DFT results

a free-standing (101) film of 3 cation layers cut from tetragonal (P42/nmc) HfO2, indexed on a 3.6 × 3.6 × 5.2 Å cell, with 4 × (O replaced by 2 F) on each face per 45 Å² cell
functional: one-shot HSE06 on r2SCAN+rVV10 orbitals and geometries
remark: not checked against measurements; the bare film is only metastable; it may have no barrier to the lower form; only metastable
total-energy change per oxygen atom of the bare film replaced by 2 F, with uptake of HF and release of H2O (exothermic if negative): -1.217 eV
IP − IP_bare (each from the bulk valence band edge and averaged over both faces): 2.86 eV

free-standing ZrO2 slab (parent phase: polar orthorhombic Pca21, orientation: (001), cation layers: 6), polar axis c, in-plane lattice relaxed, with areas as cut, with 1 × (OH⁻ added on the positive face and H⁺ added on the negative face) per 27 Å² cell
functional: LDA on r2SCAN+rVV10 geometries
remark: not checked against measurements; rough, as the bare film leaves this phase
H2O adsorption energy per pair of charges placed on the faces, relative to the clean slab (negative if exothermic): 0.149 eV